First-principles data

Calculations on the short-circuited TiB$_{2}$/wz-Ga$_{0.67}$Sc$_{0.33}$N/TiB$_{2}$ heterostructure (B-terminated electrodes, all layers (0001)-oriented) (8 cation planes thick, ordered alloy with zigzag chains of the rarer cation, AlB2-type TiB2 strained to fit the film, single domain) with r2SCAN+rVV10 (remark: not checked against measurements; the electrode is strained by up to 5.3%; an electrode reconstructed; an interface reacted) yield a zero-field OOP polarization of the mid-film geometry (layered-hexagonal ref.) of 119.0 μC/cm2, a D at the film center of 121.8 μC/cm2 and an ε$_{zz}$ at the film center (relative to bulk at the same in-plane lattice) of 0.5 %.

Calculations on (001)-oriented polar orthorhombic ZrO$_{2}$ (space group Pca2_1) between short-circuited titanium-terminated TiN(111) electrodes (8 cation planes thick, rock-salt TiN strained to fit the film, abrupt single-domain model, polarization counted from cubic fluorite, with 1/2 O added for each outermost cation at its top interface, polarized away from the top interface) with r2SCAN+rVV10 (remark: not checked against measurements; a band edge is near the Fermi level in r2SCAN+rVV10, so carriers may spill into the film) yield a P$_{z}$(mid-film structure) − P$_{z}$(cubic fluorite) at zero field of 50.6 μC/cm2 and a D at the film center of 49.7 μC/cm2.